DFT results

Fe3LaO9Sr2 [No. 164], under biaxial strain of +1% in the (0001) plane, other dimensions fixed by DFT (PBEsol) -> net magnetic moment μ 0.65 Bohr magnetons per atom
Cd4HgSTe4 [No. 160] by HSE06 hybrid DFT -> calculated lowest direct bandgap 0.716 eV, hole effective mass (harmonic mean over directions) 0.182 m_0